DFT results

Ba$_{2}$ZrRuO$_{6}$ (space group I4/mmm, tetragonal); DFT-LDA; density of states within about 0.4 eV of the Fermi energy: 0.343 states/eV per atom; spin polarisation of the electronic states near the Fermi level: -38.27 %; highest spin moment of any atom: 1.289 μ_B
CaYAgCu (space group F$\bar{4}$3m, cubic); r2SCAN meta-GGA; density of states within about 0.4 eV of the Fermi energy: 0.672 states/eV per atom
PbSi5Ge6 (space group P3m1), neutral Ge vacancy (site 2 of 6), 36-atom cell; EV93; density of states within about 0.4 eV of the Fermi energy: 0.172 states/eV per atom
ordered Na$_{0.5}$Li$_{0.5}$RuO$_{3}$ (space group C2, monoclinic); N12; density of states within about 0.4 eV of the Fermi energy: 0.502 states/eV per atom
ZrW2MoSe8 (space group Pmm2); rev-vdW-DF2; density of states within about 0.4 eV of the Fermi energy: 0.341 states/eV per atom
CaNiAsN (space group P4/nmm), Ba substituting for Ca, 1 in 8; DFT (PBEsol); density of states within about 0.4 eV of the Fermi energy: 0.388 states/eV per atom
TaWN$_{2}$ (space group Cmc2$_{1}$, orthorhombic), Hf$_{\mathrm{Ta}}$ defect, 1 out of 8; DFT (PBEsol); density of states within about 0.4 eV of the Fermi energy: 0.379 states/eV per atom
ScHfPd$_{6}$ (space group P6$_{3}$/mmc, hexagonal), neutral V$_{\mathrm{Hf}}$ defect, periodic cell with 32 atoms; HSE06 hybrid DFT; density of states within about 0.4 eV of the Fermi energy: 0.323 states/eV per atom
AuAl (space group P6$_{3}$/mcm, hexagonal); vdW-DF2; density of states within about 0.4 eV of the Fermi energy: 0.216 states/eV per atom
Ru$_{2}$BiPb$_{3}$ (space group C2/m, monoclinic); DFT (PBEsol); density of states within about 0.4 eV of the Fermi energy: 0.600 states/eV per atom; polycrystalline shear modulus in the Voigt-Reuss-Hill approximation: 32.07 GPa; Young's modulus E in the Hill approximation: 77.27 GPa; highest phonon frequency at q = 0 for the cell used in the calculation: 209.1 cm⁻¹; Poisson's ratio (Voigt–Reuss–Hill average): 0.204; longitudinal wave velocity of the polycrystalline aggregate: 2.714 km s⁻¹
Cu3Au-type MnPt$_{3}$, Nb$_{\mathrm{Mn}}$ defect, 1 out of 8; r2SCAN meta-GGA (remark: doubtful); density of states within about 0.4 eV of the Fermi energy: 0.674 states/eV per atom
Ba$_{2}$Al (space group P$\bar{6}$2m, hexagonal); r²SCAN+SOC; density of states within about 0.4 eV of the Fermi energy: 1.139 states/eV per atom
Ba$_{3}$Pd$_{4}$Zn$_{4}$ (space group I$\bar{4}$2m, tetragonal), Au$_{\mathrm{Zn}}$ defect, 1 out of 12; optB88-vdW; density of states within about 0.4 eV of the Fermi energy: 0.553 states/eV per atom
MgZr$_{6}$Sn (space group P$\bar{6}$m2, hexagonal), Sc$_{\mathrm{Zr}}$ defect (site 1 of 2), 1 out of 18; r2SCAN meta-GGA; density of states within about 0.4 eV of the Fermi energy: 0.889 states/eV per atom
Ba$_{3}$Pd$_{4}$Au$_{4}$ (space group I$\bar{4}$2m, tetragonal), neutral V$_{\mathrm{Au}}$ defect, periodic cell with 33 atoms; r²SCAN+SOC; density of states within about 0.4 eV of the Fermi energy: 0.236 states/eV per atom
Mg2B (space group P-3m1), Ga substituting for B, 1 in 18; rev-vdW-DF2; density of states within about 0.4 eV of the Fermi energy: 0.286 states/eV per atom